* ISF on (111) in a chemically disordered fcc Au0.75Pt0.25 alloy, no solute redistribution: DFT (r2SCAN) (remark: rough) expansion normal to the fault plane 0.07 angstrom
* otherwise H-terminated Si(001)-(2×1) with rebonded SB steps, reaction H2S(g) → SH* + H* (dissociative adsorption) at two neighbouring rebonded atoms at a step's foot (bare Si and bare Si), 4.73 nm² simulation cell: HSE06-D3(BJ)//r2SCAN+rVV10 (remark: not checked against measurements) precursor-state adsorption energy before reaction (negative = bound) -0.67 eV, reaction energy relative to the separated reactants -2.91 eV
* pristine Ru(0001), reaction HfCp(NMe2)3 → Hf(C5H5)(NMe2)2* + NMe2* (HfCp(NMe2)3 = (cyclopentadienyl)tris(dimethylamido)hafnium) at a full inhibitor layer of isopropanol (bound by iPrOH → C3H7O* + ½ H2; 3.8 per nm²), 1.57 nm² periodic slab model: r2SCAN+rVV10 (remark: not checked against measurements; from a constrained structure, not a true saddle; the inhibitors move aside, over an unknown barrier) transition-state energy relative to the separated reactants 1.82 eV, energy barrier with respect to the adsorbed state 2.49 eV, transition-state destabilization by the inhibitor (positive if raised), inhibited minus uninhibited surface at their respective best sites 4.31 eV
* SiBr adsorbed on the Si-terminated (10-11) surface of hexagonal MoSi2: rev-vdW-DF2 shortest Si-Si bond length at the adsorbate/surface interface 2.44 angstrom, shortest Si-Mo distance (adsorbate Si, surface Mo) 2.59 angstrom, Si–Br bond length in the adsorbate 2.25 angstrom
* perovskite SrTiO3 with 1 Sc and 1 Nb both substituting for Ti per 4 formula units, relaxed to zero stress, lowest-energy configuration sampled, SG P1: r2SCAN+rVV10 (remark: not checked against measurements) O contribution to the valence band maximum 0.97, Ti contribution to the conduction band minimum 0.92, O contribution to the conduction band minimum 0.06
* amorphous HfO2 with 6.7 OH/nm², bis(ethylcyclopentadienyl)ruthenium adsorbed on a full inhibitor layer of acetylacetone (enol) (bound by Hacac + OH* → C5H7O2* + H2O; 3.3 per nm²), less one molecule per cell,, 1.19 nm² periodic slab model: transition-state theory on HSE06-D3(BJ)//r2SCAN+rVV10 (remark: not checked against measurements; crowded by its periodic images; one patch of a glass that a learned potential made; with estimated vibrations) Arrhenius activation energy of molecular desorption at 250 °C 0.76 eV, log10 of the molecular desorption rate constant in s⁻¹ at 150 °C 9.1, log10 of the molecular desorption rate constant in s⁻¹ at 250 °C 10.9, log10 of the molecular desorption rate constant in s⁻¹ at 350 °C 12.0
* Al at the Σ3 (112)[1-10] symmetric tilt grain boundary in fcc Cu, substituting on the most compressed Cu site, one solute atom per 0.63 nm²: DFT (r2SCAN) (remark: this method missed its lab check) E_seg relative to a substitutional site in bulk Cu (negative if bound) 0.08 eV
* amorphous indium gallium zinc oxide with an atomic ratio of In:Ga:Zn = 3:1:1, O atom (bonded to 4 In; 2.65 Å from the defect) at an O vacancy holding two H (charge +2; as one H on metal and a hydroxyl; the missing O was bonded to 1 In and 3 Zn; nearest metals In at 2.0 Å, Zn at 2.1 Å, Zn at 2.3 Å, Zn at 2.8 Å and Zn at 3.1 Å): DFT (r2SCAN) (remark: such values missed their lab check; a learned potential made the glass) ¹⁷O C_Q 3.51 MHz, asymmetry parameter η of the electric field gradient tensor 0.69
* InGaZnO4 in the amorphous phase, O atom (bonded to 2 In, 1 Ga and 1 Zn at 1.98 to 2.25 Å), defect-free, melt-quenched sample 4: DFT (r2SCAN) (remark: such values missed their lab check; a learned potential made the glass; the sign means little, as η is near 1) ¹⁷O C_Q 0.80 MHz, asymmetry parameter η of the electric field gradient tensor 0.97
* anatase TiO2 supercell of 16 formula units with 2 Sc and 1 W substituting for Ti, lowest-energy configuration in the search, zero-stress geometry, symmetry P-4m2: HSE06 on r2SCAN+rVV10 geometries (remark: not checked against measurements; functionals give different space groups) computed energy gap 3.7 eV
* gaseous GeMeI2⁻, singlet, anion of: diiodo(methyl)germanium: ωB97X-D3(BJ) net Hirshfeld charge on the Ge atom -0.02 e, Hirshfeld charge of the methyl ligand -0.24 e, Hirshfeld charge on each I atom -0.37 e
* amorphous indium gallium zinc oxide with an atomic ratio of In:Ga:Zn = 2:1:1, O atom (bonded to 2 In and 1 Ga; 3.53 Å from the defect) at an O vacancy holding one H (charge -1; as H on metal; the missing O was bonded to 4 In; nearest metals In at 1.9 Å, In at 2.4 Å, In at 2.7 Å, In at 2.9 Å and In at 3.5 Å): DFT (r2SCAN) (remark: such values missed their lab check; a learned potential made the glass; it may ionize in a larger cell; metals trap two of the electrons, and in HSE06 such forms are almost never as stable as charge +1) ¹⁷O C_Q 4.94 MHz, asymmetry parameter η of the electric field gradient tensor 0.30
* gas-phase reaction Hf(SiMe3)(OMe)3 → Hf(OMe)3 + SiMe3: r2SCAN-D4//PBE0-D3(BJ) (remark: not checked against measurements) reaction enthalpy for bond cleavage at 298 K 241.6 kJ mol⁻¹
* interstitial H in amorphous In-Ga-Zn oxide (In:Ga:Zn = 1:3:2), charge -1, as a hydroxyl whose O is bonded to Ga at 1.86 Å, Ga at 1.87 Å, with the next O 1.43 Å from H: DFT (r2SCAN) (remark: a learned potential made the glass; this method's wavenumbers just missed their lab check) O-H stretching frequency in the harmonic approximation 2188 cm-1, O-H bond length 1.046 angstrom, Bader atomic charge of H 0.64 e
* gaseous Al2(C4H10NO)2(Me)4 (C4H10NO has SMILES CNCCC[O-]), from the crystal with space group P21/c, 2 formula units per primitive cell: rev-vdW-DF2 net dipole moment 0.00 D, lowest harmonic vibrational frequency 27 cm-1, average Al–O bond length 1.916 angstrom, average Al–C bond length 2.002 angstrom, average Al–N bond length 2.232 angstrom
* amorphous indium gallium zinc oxide with an atomic ratio of In:Ga:Zn = 1:1:4, O atom (bonded to 2 Ga and 1 Zn; 3.87 Å from the defect) at an O vacancy (charge +2; the missing O was bonded to 1 In, 1 Ga and 2 Zn; nearest metals Zn at 1.7 Å, Zn at 2.1 Å, Ga at 2.3 Å, In at 2.7 Å and Zn at 3.1 Å): HSE06 on r2SCAN geometries (remark: such values missed their lab check; a learned potential made the glass) ¹⁷O C_Q 5.84 MHz